Calculated properties

* TaN in P6̄2m, no. 189, solute Pt atoms, chemical potentials bounded by the elemental phases or spontaneous vacancy formation, competing compounds not considered: r²SCAN (remark: this method missed its lab check; may not be converged with the cell's size; this route is in doubt) equilibrium activation energy of diffusion by Ta vacancies, from its most stable site (Ta-rich) 6.23 eV, equilibrium activation energy of diffusion by Ta vacancies, from its most stable site (N-rich) 3.53 eV
* Ta₂C in P3̄m1, no. 164, solute Re atoms, chemical potentials bounded by the elemental phases or spontaneous vacancy formation, competing compounds not considered: optB86b-vdW on r²SCAN geometries (remark: the same calculation in r2SCAN missed its lab check; this route is in doubt) equilibrium activation energy of diffusion by Ta vacancies, from its most stable site (Ta-rich) 9.08 eV, equilibrium activation energy of diffusion by Ta vacancies, from its most stable site (C-rich) 8.08 eV
* Ta₂N in P3̄1m, no. 162, solute Ca atoms, chemical potentials bounded by the elemental phases or spontaneous vacancy formation, competing compounds not considered: optB86b-vdW on r²SCAN geometries (remark: the same calculation in r2SCAN missed its lab check) equilibrium activation energy of diffusion by Ta vacancies, from its most stable site (Ta-rich) 6.22 eV, equilibrium activation energy of diffusion by Ta vacancies, from its most stable site (N-rich) 4.68 eV
* TaSi2 in P6222, dissolved Rh, rich limits set by the pure elements or spontaneous vacancies, ignoring other compounds: RPBE on r²SCAN geometries (remark: the same calculation in r2SCAN missed its lab check; this route is in doubt) equilibrium activation energy of diffusion by Ta vacancies, from its most stable site (Ta-rich) 9.00 eV, equilibrium activation energy of diffusion by Ta vacancies, from its most stable site (Si-rich) 6.63 eV
* TaC in Fm3̄m, no. 225, solute Be atoms, chemical potentials bounded by the elemental phases or spontaneous vacancy formation, competing compounds not considered: r²SCAN (remark: this method missed its lab check; this route is in doubt) equilibrium activation energy of diffusion by Ta vacancies, from its most stable site (Ta-rich) 7.37 eV, equilibrium activation energy of diffusion by Ta vacancies, from its most stable site (C-rich) 6.22 eV